First-principles data

Q: What does DFT-r2SCAN give for SrBi2O6 [P-31m]?
A: The static dielectric constant is 10.8.

Task: estimate the r2SCAN+D3(BJ) result for MgSe (magnesium selenide) [P42/mnm] (-0.8% biaxial strain in the (100) plane).
Answer: static dielectric constant 6.4